{"compound": "SnNb₄C₂P (11-20) surface", "space_group": "P-6m2", "system": "t_film = 8.1 Å", "method": "HSE06", "work function Φ [eV]": 4.0}
{"compound": "BaPt4In6", "space_group": "P-6m2", "system": "Pb substituting for In (12-fold site), 1 in 18", "method": "r2SCAN+SOC", "remark": "doubtful: it includes the strain energy of another functional's geometry", "substitution energy [eV]": 0.6}
{"compound": "Ba6O5F", "space_group": "C2/m", "system": "P substituting for O (site 2 of 3), 1 in 15", "method": "HISS", "DOS near EF (about ±0.4 eV) [states/eV per atom]": 0.146}
{"compound": "ordered CaZn₂In₁.₅Ga₀.₅", "space_group": "P-4m2", "system": "neutral Ga on the In site (5-fold site), vs. pure elements, 30 atoms/cell", "method": "HSE06", "remark": "doubtful: it includes the strain energy of another functional's geometry", "defect formation enthalpy ΔHf [eV]": -0.3}
{"compound": "Ni₅Nb₃Sb₅", "space_group": "C2", "method": "PBEsol", "transverse wave speed cT in a polycrystalline solid [km s⁻¹]": 2.813, "Debye temperature (elastic) [K]": 348.8}
{"compound": "NiZnAs", "space_group": "F-43m", "system": "neutral Ni-on-As antisite, 24-atom cell, from the pure elements", "method": "HSE06", "remark": "doubtful: it includes the strain energy of another functional's geometry", "defect formation enthalpy ΔHf [eV]": 2.0}
{"compound": "Sc₂AsS (11-20) surface", "space_group": "R-3m", "system": "t_film = 7.5 Å", "method": "r2SCAN", "average nearest-neighbour interatomic distance [Å]": 2.573, "distance between the top and bottom atomic planes of the slab [Å]": 6.107, "minimum nearest-neighbour distance [Å]": 2.508}
{"compound": "AlCoIrMg (110) surface", "space_group": "F-43m", "system": "t_film = 12.6 Å", "method": "PET-OMat-S (machine-learned potential)", "surface energy σ [J/m²]": 1.7}
{"compound": "Sn₂PbCaO₆", "space_group": "P4/mmm", "method": "r2SCAN", "mean atomic volume [Å^3/atom]": 13}
{"compound": "delta-Al₃Pd₂ (10-10) surface", "system": "t_film = 10.9 Å", "method": "r2SCAN+rVV10", "surface energy σ [J/m²]": 2.2}
{"compound": "Hf3PTe3", "space_group": "P21/m", "system": "(010) surface, 7.6 Å film", "method": "r2SCAN", "remark": "doubtful", "DOS near EF (about ±0.2 eV) [states/eV per atom]": 0.437}
{"compound": "CoRh (100) surface", "space_group": "I4₁/amd", "system": "t_film = 5.4 Å", "method": "HSE06", "net spin moment [μ_B/atom]": 1.6}
{"compound": "Pd₂TbGe₂ (100) surface", "space_group": "I4/mmm", "system": "t_film = 4.2 Å", "method": "PBEsol", "surface energy σ [J/m²]": 1.3}
{"compound": "MnSr₂O₃F (100) surface", "space_group": "P4/nmm", "system": "t_film = 5.7 Å", "method": "r2SCAN+rVV10", "remark": "not the ground state", "work function Φ [eV]": 2.6}
{"compound": "ordered Ba₀.₅Ca₀.₅O (010) surface", "space_group": "Pnma", "system": "t_film = 5.5 Å", "method": "HSE06", "average nearest-neighbour interatomic distance [Å]": 2.270, "distance between the top and bottom atomic planes of the slab [Å]": 4.877, "minimum nearest-neighbour distance [Å]": 2.152}
{"compound": "ordered Mg₀.₅Cd₀.₅I₂", "space_group": "P2/m", "system": "two-dimensional (2D) nanosheet, 1L", "method": "LDA", "formation enthalpy [eV/atom]": -1.2}